| formula | space group | case | measured | theory | remark | result |
|---|---|---|---|---|---|---|
| C3 Nb4 Ta2 | C2/m | - | - | LDA | - | theoretical band gap 0.00 eV |
| ordered W0.5Mo0.5SeS | P3m1 | S-site Br (site 2 of 4), 1-in-12 replacement | - | r2SCAN+rVV10 | doubtful | net spin moment of the cell 0.372 μB; largest spin moment on one atom 0.071 μB |
| monoclinic indium monoselenide | - | freestanding sheet, 2 monolayers | - | r2SCAN+D4 | - | ionization potential 5.64 eV |
| zinc tin arsenide | R3m | As-site Se (next to 1 Sn and 3 Zn), Se doping level: 25% | - | PBE | - | density of states within about 0.4 eV of the Fermi level 0.303 states/eV per atom |
| Mg1 O2 Pt1 | R-3m | - | - | MACE-MPA-0 (machine-learned potential) | - | volume 11.8 Å³ per atom |
| NaAsF6 | Fm-3m | (001) surface, 12.1 Å film | - | HSE06 | - | theoretical band gap 7.54 eV |
| dhcp aluminum | P6_3/mmc | Pb substitutional (site 1 of 2), doped at 1 in 36, biaxially strained by +2% in the (0001) plane | - | PBEsol | - | substitution energy 1.28 eV |
| Cs2SnI6 | Fm-3m | (111) surface, 20.9 Å film | Cs2SnI6 (Fm-3m): ionisation energy 5.92 eV (approximate value, X-ray photoelectron spectroscopy) | PBE+D3 | - | ionization potential 5.70 eV |
| In3GaSe3S | P3m1 | As substituting for S, 1 in 4 | - | PBE+D3(BJ) | doubtful: the moment doesn't fit the electron count, so bands are partly filled on this k-mesh | net spin moment of the cell 0.556 μB; largest spin moment on one atom 0.062 μB |
| B4 Fe2 Mo1 | Immm | (001) face, 12.5 Å thick film | - | r2SCAN | doubtful: it includes the strain energy of another functional's geometry | surface energy 2.05 J/m² |
| Au1 Li1 O2 | C2/c | - | - | PBEsol | - | lattice constant a 10.76 Å; lattice constant b 3.947 Å; lattice constant c 5.314 Å; β of the conventional cell 113.9 ° |
| As1 Cd2 Cl1 | P3m1 | - | - | PBE | without LO-TO splitting | highest zone-center phonon frequency 199 cm⁻¹ |